With PBE0-D3(BJ), we obtain for the gas-phase reaction SnCl(NMe2)3 → Sn(NMe2)3 + Cl a d(Sn-Cl) to the leaving ligand in the reactant of 2.371 Å, a total Wiberg-Mayer bond order to the leaving ligand of 0.71, a relaxed force constant (1/compliance constant) of the scissile bond of 177 N/m, a q_Bader(LG), reactant (LG = leaving group) of -0.63 e and an unrelaxed electronic dissociation energy of 394 kJ mol⁻¹.